GeSi₅C₅Sn (R3), +2% biaxial strain in the (0001) plane by DFT-PBE => mean atomic volume 13.3 A^3/atom
manganese iron boride MnFeB₂ (P2₁/m), +1% biaxial strain in the (001) plane by DFT-PBE => density of states within about 0.2 eV of the Fermi energy 0.501 states/eV per atom, spin polarization P close to the Fermi level -55.20 %, maximum atom-resolved spin moment 1.626 μB
tin zinc oxide SnZnO₂ (P4mm) by PBE+D3 => computed lowest direct band-gap energy E_dir 1.805 eV
Ru₂SnSeS₂ (Pc) by DFT-PBE => cell length a 6.223 angstrom, lattice constant b 6.094 angstrom, lattice constant c 6.205 angstrom, calculated density 7.072 g/cc, average nearest-neighbor distance ⟨dNN⟩ 2.385 angstrom, ∠(a, c) of the conventional cell 112.2 °
scandium gallium aluminum nitride ScGaAl₂N₄ (Pm) by DFT-PBE => lowest zone-center optical phonon frequency (negative if imaginary) 147.1 cm^-1, mean electronic dielectric constant ε∞ 5.549, static refractive index n(0) averaged over directions 2.356
GaAlBi2 (P-4m2), +1% uniaxial strain along [001] by DFT (LDA) => strain energy per atom 0.430 meV/atom, uniaxial stress (+ tensile, − compressive) 0.473 GPa
PdIrGe (P63/mmc), at 4 GPa by SCAN => computed E_gap 0.00 eV
ScNbO₄ (scandium orthoniobate) (Cmmm), +2.4% shear strain between [100] and [001] by DFT-PBEsol => hole conductivity effective mass (directional harmonic mean) 2.067 m0, strain energy per atom 2.716 meV/atom, shear stress component 3.029 GPa
Ti₄CN₃ (Cmmm), +0.5% biaxial strain in the (100) plane by DFT-PBEsol => density of states within about 0.2 eV of the Fermi energy 0.360 states/eV per atom, strain energy per atom 0.862 meV/atom, direction-averaged in-plane stress σip (positive for tension) 3.096 GPa
HfTi2VO8 (Cm), +1.5% biaxial strain in the (001) plane by DFT-PBE => cell length a 12.62 angstrom, lattice constant b 3.896 angstrom, lattice constant c 6.604 angstrom, calculated density 4.848 g/cc, average nearest-neighbor distance ⟨dNN⟩ 1.889 angstrom, d_min(Hf–first shell) 2.000 angstrom
zirconium platinum nickel silicide Zr₂PtNiSi₄ (Pm) by DFT-PBE (remark: doubtful: it includes the strain energy of another functional's geometry) => E_f -0.56 eV/atom
CrPCl, ultrathin sheet by DFT-PBEsol => cell length a 3.445 angstrom, average nearest-neighbor distance ⟨dNN⟩ 2.333 angstrom, thickness excluding van der Waals radii 2.575 angstrom, d_min(P–first shell) 2.242 angstrom, maximum first-shell bond length around phosphorus 2.242 angstrom
CoV₂ intermetallic (Fm3̄m) by SevenNet-0 (machine-learned potential) => E_f 0.16 eV/atom
ordered Sn₀.₅Ge₀.₅ (R3m), -1.6% biaxial strain in the (0001) plane by DFT-PBEsol => perpendicular strain ε⊥ along the (0001) normal 0.952 %
tantalum titanium silicide TaTi₃Si₄ (Pmmm), +1.5% uniaxial strain along [100] by DFT-PBEsol => cell length a 3.607 angstrom, lattice constant b 4.301 angstrom, lattice constant c 7.502 angstrom, calculated density 6.232 g/cc, average nearest-neighbor distance ⟨dNN⟩ 2.594 angstrom, d_min(Si–first shell) 2.576 angstrom
Mo₅Cr₂ intermetallic (Fmmm) by MACE-MPA-0 (machine-learned potential) => GH 119.6 GPa, Young's modulus (Voigt–Reuss–Hill average) 316.7 GPa